Calculated properties

Q: What does DFT (r2SCAN) give for Ti on Si's site next to interstitial H in beta-Si3N4 (P63/m) (charge 0, Cs symmetry, atom: the defect's H, with 1 N and 1 Ti as neighbours)?
A: The Einstein frequency along the stiffest axis (all other atoms fixed) is 3204 cm⁻¹, the middle principal Einstein frequency of the atom with the rest of the lattice held fixed is 1064 cm⁻¹ and the lowest vibrational wavenumber from the single-atom partial Hessian (all other atoms frozen) is 968 cm⁻¹.